Substitutional Ti (Au site) at the 1/2⟨110⟩ dislocation of 60° character in Au in Fm-3m (1/2⟨110⟩(111) slip system, dislocation line along ⟨110⟩, one defect every 8.7 Å along the dislocation) was studied in GGA-PBEsol, where its shortest bond length of Ti at the dislocation core equals 2.72 Å, its Löwdin Q(Ti), core site equals 0.17 e, its distance from the dislocation core center to the most stable site equals 5.8 Å and its Voronoi excess volume of its most favourable core site before segregation equals -1.2 %.
Within r²SCAN, Ti_In at the In core of the 90° Shockley partial dislocation in In1 P1 in F-43m (Burgers vector 1/6⟨112⟩, line along ⟨110⟩, glide plane (111), core structure: glide set, with the double-period reconstruction, one defect per 16.7 Å of line) is found to have a distance between Ti and its closest neighboring atom at the core, charge +1 of 2.38 Å, a Löwdin atomic charge of Ti at the dislocation core (defect charge state +1) of 0.96 e, a core-centre distance of the minimum-energy site, charge +1 of 3.6 Å and a percentage excess in Voronoi volume, in the pristine core, at its preferred site in charge state +1 of -2.7 %.